DFT results

Task: estimate the PBE result for Al1 Ga1 Ti2 in P4/mmm, no. 123.
Answer: cell volume per atom 16.0 Å³/atom

Task: estimate the PBE result for Hg2STe in P-4m2 (+1% biaxial strain in the (001) plane, other dimensions held).
Answer: energy difference ΔE with respect to the unstrained lattice 1.619 meV per atom and ⟨σ_∥⟩ (tension positive) 0.827 GPa

Q: What does HSE06@PBE give for Cl6 Pb1 Si1 in P312, no. 149 (sheared by +1.5% between the [11-20] and [0001] axes)?
A: The theoretical band gap is 4.50 eV.

Q: What does PBE give for Ag1 Ga1 Si1 in F-43m, no. 216?
A: The cell volume per atom is 19.1 Å³/atom.

Q: What does PBEsol give for alpha-Si3N4 in P31c (-3.6% biaxial strain in the (0001) plane, other dimensions held)?
A: The energy difference ΔE with respect to the unstrained lattice is 48.88 meV per atom and the ⟨σ_∥⟩ (tension positive) is -21.91 GPa.

Q: What does PET-OMat-S (machine-learned potential) give for Co2Ni2GeSi3 in Pm?
A: The arithmetic mean of the Voigt and Reuss shear moduli is 69.73 GPa, the VRH Young's modulus is 183.7 GPa, the Poisson's ratio (Voigt–Reuss–Hill average) is 0.317, the v_L (polycrystal) is 6.285 km/s, the transverse sound velocity v_t of the polycrystalline aggregate is 3.251 km/s and the Θ_D (elastic) is 468.9 K.

Q: What does GLLB-SC give for a sheet of GeBi2Te4 (+1% uniaxial strain along a shortest lattice vector) (remark: doubtful: the k-points may have missed a band edge, or a crossing of bands)?
A: The theoretical band gap is 1.65 eV.

Task: estimate the PBEsol result for Hf1 Sc3 in P-6m2, no. 187.
Answer: cell volume per atom 23.0 Å³/atom

Q: What does MACE-MPA-0 (machine-learned potential) give for InMo in Pm-3m?
A: The cell volume per atom is 18.7 Å³/atom.

Q: What does PBE give for high tridymite (SiO2) (-3% equibiaxial strain in (11-20))?
A: The strain perpendicular to the (11-20) plane is 3.131 %.

Q: What does PBE give for Cl3 Cs2 I3 Ir1 in R3m, no. 160 (remark: doubtful)?
A: The c-axis lattice parameter is 19.25 Å.

Task: estimate the CHGNet 0.3.0 (machine-learned potential) result for N6 Ta3 Ti2 W1 in P3, no. 143 (-1.2% equibiaxial strain in (0001)).
Answer: cell volume per atom 11.0 Å³/atom

Q: What does rigid-ion Morse (force field) give for MgCoO2 in P3m1 (remark: not the ground state)?
A: The bulk modulus B is 117 GPa.

Q: What does PBE give for F4 Mg1 Zn1 in Cmmm, no. 65 (+1.6% axial strain in the [010] direction)?
A: The cell volume per atom is 12.1 Å³/atom.

Q: What does vdW-DF-cx give for spinel Y2CdS4 in Fd-3m (+1% biaxial strain in the (001) plane)?
A: The theoretical band gap is 1.04 eV.

Task: estimate the rev-vdW-DF2 result for SnGeO2 in P4/nmm.
Answer: theoretical band gap 0.49 eV